Calculated properties

a vacant In site close to the coherent, pseudomorphic In0.5Ga0.5As/InP(001) interface (0.8 Å from interface 1 on the InP side, at a site with 2 As and 2 P nearest neighbours) was studied in r²SCAN (remark: one site in one model; the defect moves or rebonds away from this site; not converged with the cell's size; a broken-symmetry spin state; the same calculation in HSE06 missed its lab check), where its effective correlation energy U (negative for negative-U behavior), charge state 0 equals -0.32 eV.
oxygen on the arsenic site near the Al2O3/In0.5Ga0.5As(001) interface (As-terminated In0.5Ga0.5As) (7.3 Å deep in In0.5Ga0.5As, measured from interface 1 (upper As-terminated (001) face of In0.5Ga0.5As against Al2O3), 2 Ga + 2 In neighbours) was studied in HSE06 (remark: one site in one model; this method missed its lab check), where its effective correlation energy U (negative for negative-U behavior), charge state 0 equals -0.46 eV.
Within TASK, a Ga vacancy near the interface of pseudomorphic Al0.25Ga0.75N on GaN(0001) (6.1 Å into the Al0.25Ga0.75N from interface 2, the N face, (000-1), of GaN against Al0.25Ga0.75N, at a site bonded to 4 N) (remark: one site in one model; a broken-symmetry spin state; the same calculation in HSE06 missed its lab check) is found to have an effective correlation energy U (negative for negative-U behavior), charge state 0 of 0.86 eV.
interstitial hydrogen close to the interface between HfO2 and GaAs(110) (0.0 Å into the GaAs from interface 2, the lower (110) face of GaAs against HfO2, bonded to 1 H at charge +1, bonded to 1 Hf at charge -1) was studied in HSE06 (remark: one site in one model; the defect moves or rebonds away from this site; this method missed its lab check), where its effective correlation energy U (negative for negative-U behavior), charge state 0 equals -0.73 eV.
Within TASK, near-interface Zn_Si in an a-SiO2/a-InGaZnO4 stack (4-coordinated site (all O) in amorphous SiO2, 5.7 Å away from interface 2) (remark: one site in one model; includes a wider rearrangement of the stack; involves a charge at which the stack's own anions bond to each other; the same calculation in HSE06 missed its lab check) is found to have an effective correlation energy U (negative for negative-U behavior), charge state -1 of 0.14 eV.
Within TASK, an N vacancy near the interface of HfO2 on GaN(0001) (1.5 Å into the GaN from interface 1, the Ga face, (0001), of GaN against HfO2, at a site bonded to 4 Ga) (remark: one site in one model; not converged with the cell's size; the same calculation in HSE06 missed its lab check) is found to have an effective correlation energy U (negative for negative-U behavior), charge state -1 of 1.41 eV and an effective correlation energy U (negative for negative-U behavior), charge state -2 of -0.21 eV.
Zn on Hf's site near the interface of amorphous HfO2 on amorphous InGa3Zn2O8 (0.1 Å into the amorphous InGa3Zn2O8 from interface 1, at a site bonded to 6 O) was studied in HISS (remark: one site in one model; includes a wider rearrangement of the stack; not converged with the cell's size; its depth differs with its charge; the same calculation in HSE06 missed its lab check), where its effective correlation energy U (negative for negative-U behavior), charge state -1 equals -0.13 eV.
Within TASK, a missing C atom near the SiO2/4H-SiC(1-100) interface (4H-SiC, 0.2 Å in from interface 2, bonding 1 O + 3 Si) (remark: one site in one model; the defect moves or rebonds away from this site; includes a wider rearrangement of the stack; the same calculation in HSE06 missed its lab check) is found to have an effective correlation energy U (negative for negative-U behavior), charge state +1 of 0.12 eV, an effective correlation energy U (negative for negative-U behavior), charge state 0 of 4.08 eV and an effective correlation energy U (negative for negative-U behavior), charge state -1 of -0.72 eV.
Within TASK, the N_O substitutional defect near the Al2O3/GaN(0001) interface (a-Al2O3/GaN(000-1) N-face, interface 2, 1.8 Å into the a-Al2O3, site bonded to 3 Al) (remark: one site in one model; the defect moves or rebonds away from this site; the same calculation in HSE06 missed its lab check) is found to have an effective correlation energy U (negative for negative-U behavior), charge state 0 of 0.71 eV.
interstitial H near the interface of pseudomorphic In0.5Ga0.5P on GaAs(001) (4.2 Å into the GaAs from interface 1, bonded to 1 As + 1 Ga at charge +1, bonded to 1 Ga at charge -1) was studied in TASK (remark: one site in one model; its depth differs with its charge; the same calculation in HSE06 missed its lab check), where its effective correlation energy U (negative for negative-U behavior), charge state 0 equals -0.83 eV.
interstitial H near the interface of amorphous Al2O3 on monolayer MoS2 (2.4 Å into the amorphous Al2O3 from interface 1, bonded to 1 O at charge +1, bonded to 1 H at charge -1) was studied in r2SCAN+rVV10 (remark: one site in one model; the defect moves or rebonds away from this site; its depth differs with its charge; the same calculation in HSE06 missed its lab check), where its effective correlation energy U (negative for negative-U behavior), charge state 0 equals -3.10 eV.
an O vacancy near the interface of SiO2 on Si(001) (3.1 Å into the amorphous SiO2 from interface 2, at a site bonded to 2 Si) was studied in r²SCAN (remark: one site in one model; the carrier is trapped on other atoms nearby; its rebonding leaves an atom further out short of a bond; the defect moves or rebonds away from this site; not converged with the cell's size; the same calculation in HSE06 missed its lab check), where its effective correlation energy U (negative for negative-U behavior), charge state +1 equals -0.86 eV.
Within r²SCAN, interstitial H near the interfaces of the ZrO2/SiO2/Si(001) structure (interface 2 (first one between SiO2 and ZrO2), 0.4 Å into a-ZrO2, bonded to 1 O (charge +1) or 2 Zr (charge -1)) (remark: one site in one model; includes a wider rearrangement of the stack; the H stays a proton, with its electrons on the stack's own atoms; its depth differs with its charge; the same calculation in HSE06 missed its lab check) is found to have an effective correlation energy U (negative for negative-U behavior), charge state 0 of -1.86 eV.
Within HISS, a Ge vacancy near the SiO2/Si0.75Ge0.25(110) interface (Si0.75Ge0.25 strained to Si) (2.8 Å from interface 1 on the Si0.75Ge0.25 side, site with 4 Si neighbors) (remark: one site in one model; a nearby site is lower; a lower state of another sort isn't counted; includes a wider rearrangement of the stack; not converged with the cell's size; the same calculation in HSE06 missed its lab check) is found to have an effective correlation energy U (negative for negative-U behavior), charge state 0 of 1.20 eV and an effective correlation energy U (negative for negative-U behavior), charge state -1 of 0.39 eV.
Within r²SCAN, an O vacancy near the interface of HfO2/SiO2 on Si(001) (amorphous SiO2 at its second interface with HfO2 (interface 3), 2.3 Å into the SiO2, Si coordination 2) (remark: one site in one model; includes a wider rearrangement of the stack; not converged with the cell's size; the same calculation in HSE06 missed its lab check) is found to have an effective correlation energy U (negative for negative-U behavior), charge state +1 of -1.76 eV.
a-La2O3/a-SiO2 interface with a nearby oxygen vacancy (interface 2, depth 0.1 Å into a-SiO2, CN(La) = 2, CN(Si) = 1) was studied in HSE06 (remark: one site in one model; a nearby site is lower; a lower state of another sort isn't counted; includes a wider rearrangement of the stack; not converged with the cell's size; this method missed its lab check), where its effective correlation energy U (negative for negative-U behavior), charge state +1 equals -1.06 eV.